r²SCAN run on reduced-density amorphous InGaZnO₄ (ρ = 4.75 g cm⁻³), O atom (bonded to 2 In and 1 Ga; 3.97 Å from the defect) at interstitial H (charge -1; as a hydroxyl; nearest metals Zn at 2.4 Å, In at 2.7 Å, Ga at 3.0 Å, Zn at 3.4 Å and Zn at 4.0 Å) (remark: not checked against measurements; a learned potential made the glass; metals trap two of the electrons, and in HSE06 such forms are almost never as stable as charge +1; includes a lasting rearrangement of the glass; without the cell's charged background, about 0.2 eV higher per unit of positive charge; with the core hole its sign may differ) finished: initial-state contribution to the O 1s binding energy shift from the average over O atoms in the defect-free film = -0.15 eV, ΔE_B(O 1s, initial state) with respect to the same site in the defect-free cell = -0.17 eV
ωB97M-V//r2SCAN+rVV10 run on Mo(CO)₆ on the dehydroxylated, siloxane-bridged α-quartz SiO₂(0001) surface, 0.70 intact molecules per nm² (remark: not checked against measurements) finished: adsorption energy (negative if bound) = -0.40 eV
rev-vdW-DF2 run on adlayer of MoCp on Mo(111), A = 1.2 nm² finished: surface work function at 3.3 adsorbates/nm² = 3.61 eV, layer-averaged Bader charge of the adsorbates at a surface density of 3.3 nm⁻² = -0.36 e
HSE run on 4H-SiC, Ag_Si, at the h site of Si, total magnetic moment 3 μ_B for q = 0 and 2 μ_B for q = -1 (remark: the spin is unsure; such barriers missed their lab check, and real ones can be far lower) finished: non-radiative electron-capture barrier by Marcus theory, starting from charge state 0 = 1.85 eV, ΔE_b for hole capture, q = -1 (classical, from potential energy curves along the configuration coordinate) = 1.58 eV, Marcus barrier for hole capture in charge state -1 = 1.38 eV
harmonic transition-state theory on r2SCAN+rVV10//rev-vdW-DF2 run on hydrogen transfer from adsorbed CH₂CHC to the Si-terminated (101̄1) surface of hexagonal MoSi₂ to form adsorbed CHCHC (remark: the same calculation in rev-vdW-DF2 missed its lab check on barriers) finished: log10 of the forward rate constant in s⁻¹ at 200 °C = 7.3, log10 of the forward rate constant in s⁻¹ at 300 °C = 8.3, log10 of the forward rate constant in s⁻¹ at 400 °C = 9.0, log₁₀(k_−1/s⁻¹), reverse step, per site with θ = 1 for each reacting adsorbate, T = 300 °C = 4.4
TASK run on Al₈Mo₃ (space group C2/m) (remark: not checked against measurements; it has a gap in HSE06, so may be no metal) finished: S_F, summed over both spins = 0.588 Å⁻², mean Fermi velocity v_F = 2.62 ×10⁵ m/s, density of states at the Fermi level = 0.0288 states/(eV atom)
r2SCAN+rVV10//rev-vdW-DF2 run on adsorbed Ir(CH₂CHCH) on Ir(211) (remark: the same calculation in rev-vdW-DF2 missed its lab check) finished: ΔE_f (vs. Ir(s), CH₄(g), H₂(g)) = 2.10 eV
DD-r2SCAN run on β-Ga2O3 (space group C2/m), Ag on Ga's site, on the Ga site with 6 O neighbours at a mean 2.00 Å, net spin 2 μB at charge 0 and 1 μB at charge -1 (remark: such values missed their lab check) finished: free-to-bound emission linewidth at 0 K (electron capture in charge state 0) = 0.54 eV
r2SCAN+rVV10 run on (0001) face of wurtzite-structure ZnO after hydroxylation, carrying 5.6 OH bridges per nm², surface Zn atom (bonded to 3 O, and to S of the adsorbate; 1.1 Å below the adsorbate-free surface's top heavy atom) beside reacted H2S (split into SH (on Zn) and H (on O)), surface concentration Γ = 0.92 nm⁻² (remark: the slab has an unscreened polarization field; other products may be lower) finished: shortest Zn–O bond length = 2.00 angstrom, length of the longest zinc–oxygen bond = 2.02 angstrom, r(Zn_surf–S_ads) = 2.30 angstrom
ωB97M-V//ωB97X-D3(BJ) run on gaseous TaO(OMe)2⁺, cation of: dimethoxooxotantalum finished: multiplicity of the electronic ground state = 1
ωB97M-V//ωB97X-D3(BJ) run on the gas-phase dissociation WO2(NEtMe)2⁻ → WO(NEtMe)2⁻ + O (remark: not checked against measurements) finished: 0 K dissociation energy = 7.33 eV
HSE run on oxygen vacancy near the a-ZrO₂/a-SiO₂ interface, 0.3 Å into the amorphous ZrO2 from interface 1, total charge +2, reaction: H in the O vacancy + H on a nearby anion → the vacancy + H2 (remark: one path at one site in one model; the reactants have a lower arrangement; not checked against measurements) finished: activation energy of the forward reaction = 1.71 eV, reaction energy = 0.12 eV